Computed values

vdW-DF-cx run on Al2 Ge4 La1 Sr2 (C2/m, No. 12) (remark: doubtful: it includes the strain energy of another functional's geometry) finished: formation energy referenced to the C2/m phases of Sr₃Al₂Ge₄ and La₃Al₂Ge₄ = 33.47 meV/atom